Calculations on an inhibitor layer of thiophene (bound by thiophene → C4H3S* + ½ H2) on pristine (100) surface of TiN (0.6 molecules per nm² in a 1.78 nm² surface cell) with r2SCAN+rVV10 (remark: its electronic state is in doubt; this layer may not form) yield a mean S-Ti bond length to the surface of 2.79 Å, a mean C-Ti bond length to the surface of 2.19 Å, a mean Bader charge summed over the atoms of a molecule's largest adsorbed fragment of -0.66 e and a shift in the slab cell's dipole moment on inhibitor coverage, relative to the uninhibited surface (positive end towards vacuum counted as positive) of -0.28 e Å.